Computed values

Crystal & Symmetry & Case & Functional & Remark & Result & expt. \\
\hline
NdMn2Si3 & I4/mmm & - & DFT (PBE) & - & formation energy -0.3 eV per atom & - \\
GeC & P3m1 & -3% biaxial strain in the (0001) plane & SevenNet-l3i5+D3(BJ) (machine-learned potential) & - & V/N 11 Å³ per atom & - \\
MoGeSi & I4mm & - & rVV10 & - & formation energy -0.2 eV per atom & - \\
trigonal GeSiCSn & P3m1, no. 156 & biaxially strained by +1.6% in the (0001) plane & DFT (PBEsol) & doubtful: it includes the strain energy of another functional's geometry & elastic strain energy 16.13 meV/atom & - \\
Zr4SeTe7 & P3m1 & - & rVV10 & - & bulk modulus B 33 GPa & - \\
cubic NiSi$_{2}$ & Fm$\bar{3}$m, no. 225 & - & DFT (PBE) & - & minimum optical phonon frequency ω$_{min}$ at the Γ point (imaginary modes negative) 297.1 cm⁻¹ & - \\
monoclinic In$_{3}$Ga$_{2}$AlN$_{6}$ & Cm, no. 8 & at a pressure of 8 GPa & HSE06@PBE & - & calculated band gap 1.8 eV & - \\
monoclinic Zn$_{2}$Sn$_{3}$O$_{8}$ & C2/m, no. 12 & - & DFT (LDA) & - & V/N 12 Å³ per atom & - \\
CoNiO2 & P2/m & -2% biaxial strain in the (010) plane & rigid-ion Morse (force field) & doubtful & elastic strain energy 8.627 meV/atom; average in-plane stress (σ$_{xx}$ + σ$_{yy}$)/2 (tensile > 0) -7.587 GPa & - \\
monoclinic Pb$_{2}$ZnO$_{3}$ & C2/m, no. 12 & lattice fixed to that of Sn$_{2}$ZnO$_{3}$ & HSE06@PBE & - & calculated direct band gap 2.286 eV & - \\
cubic PtS$_{2}$ & Pa$\bar{3}$, no. 205 & - & PW91 & - & calculated band gap 0.0 eV & PtS2 (P-3m1): band gap = 0.95 eV (layer-type structure) \\
rhombohedral NaLiClI & R3m, no. 160 & at a pressure of 1 GPa & DFT (PBE) & - & lattice parameter along the a axis 4.097 angstrom; lattice constant c 20.14 angstrom; mass density 3.271 g cm⁻³; average nearest-neighbor distance ⟨d$_{NN}$⟩ 2.810 angstrom; shortest Cl nearest-neighbour distance 2.767 angstrom; maximum first-shell bond length around chlorine 2.815 angstrom & - \\
ZrS2 & - & sheet & PET-OMAD-S (machine-learned potential) & - & minimum optical phonon frequency ω$_{min}$ at the Γ point (imaginary modes negative) 149.9 cm⁻¹ & - \\
14H-SiC & - & biaxially strained by -1.5% in the (10$\bar{1}$0) plane & GFN1-xTB (tight binding) & - & elastic strain energy 7.363 meV/atom; average in-plane stress (σ$_{xx}$ + σ$_{yy}$)/2 (tensile > 0) -7.073 GPa & - \\
rhombohedral Mo$_{2}$CoNiSi$_{2}$ & R$\bar{3}$m, no. 166 & - & DFT (LDA) & - & density of states within about 0.2 eV of the Fermi energy 0.650 states/eV per atom & - \\
tetragonal Ni$_{4}$MnCu$_{3}$ & I4/mmm, no. 139 & biaxially strained by +0.5% in the (001) plane & DFT (PBE) & - & density of states within about 0.2 eV of the Fermi energy 0.935 states/eV per atom; spin polarization around the Fermi energy -27.45 %; maximum atom-resolved spin moment 3.335 μB; elastic strain energy 0.232 meV/atom; average in-plane stress (σ$_{xx}$ + σ$_{yy}$)/2 (tensile > 0) 0.656 GPa & - \\
trigonal ScTlMo$_{2}$O$_{8}$ & P$\bar{3}$m1, no. 164 & -1.2% [0001] uniaxial strain & DFT (PBEsol) & doubtful & CBM effective mass 1.31 m_e & - \\
rhombohedral Mg$_{2}$SnGeO$_{6}$ & R3, no. 146 & - & DFT (r2SCAN) & - & orientationally averaged effective hole mass (harmonic average) 1.874 m_e & - \\
GeCSe4 & C2/m & on the lattice of SnCSe4 & DFT (PBEsol) & - & average nearest-neighbor distance ⟨d$_{NN}$⟩ 2.118 angstrom; average nearest-neighbor distance at the 7-coordinate Ge site 2.994 angstrom & - \\
tetragonal MnFe$_{3}$ & P4/mmm, no. 123 & biaxially strained by -2% in the (110) plane & RPBE & - & V/N 11 Å³ per atom & - \\
monoclinic Al$_{2}$S$_{3}$ & Cc, no. 9 & - & DFT (PBE) & - & minimum optical phonon frequency ω$_{min}$ at the Γ point (imaginary modes negative) 77.97 cm⁻¹ & - \\
monoclinic HfPtSe$_{4}$ & P2/m, no. 10 & biaxially strained by +2% in the (100) plane & PET-OMat-S+D3(BJ) (machine-learned potential) & - & V/N 23 Å³ per atom & - \\
monoclinic InYAl$_{2}$N$_{4}$ & Cm, no. 8 & - & PET-OMAD-S (machine-learned potential) & - & formation energy -1.0 eV per atom & - \\
monoclinic FeZnAsCl & Cm, no. 8 & biaxially strained by +1.2% in the (001) plane & PBE+D3(BJ) & - & lattice parameter along the a axis 14.38 angstrom; b-axis lattice constant 4.084 angstrom; lattice constant c 6.986 angstrom; mass density 4.295 g cm⁻³; average nearest-neighbor distance ⟨d$_{NN}$⟩ 2.389 angstrom; shortest Cl nearest-neighbour distance 2.433 angstrom & - \\
Sr5Fe2V3O14 & P-3m1 & - & PBE+U & - & formation energy -2.7 eV per atom & - \\
GeBi$_{2}$Te$_{4}$ & - & 2D slab & DFT (r2SCAN) & - & EA 4.1 eV & - \\
Ti2Pt2GeSi & Pmn21 & - & vdW-DF-C09 & - & calculated band gap 0.0 eV & - \\
trigonal W$_{2}$GeSiO$_{8}$ & P3m1, no. 156 & - & PW91 & - & calculated band gap 0.0 eV & - \\
tetragonal LaYSc$_{2}$O$_{6}$ & P4/mmm, no. 123 & - & AM05 & - & calculated direct band gap 2.533 eV & - \\
hexagonal Ge$_{2}$SiC & P$\bar{6}$m2, no. 187 & at a pressure of 6 GPa & rev-vdW-DF2 & - & V/N 15 Å³ per atom & - \\
orthorhombic Co$_{2}$Ge & Pnma, no. 62 & - & SevenNet-0 (machine-learned potential) & - & V/N 12 Å³ per atom & - \\
Co4HfZrSi4 & Cmmm & +3% uniaxial strain along [010] & DFT (PBE) & - & V/N 14 Å³ per atom & - \\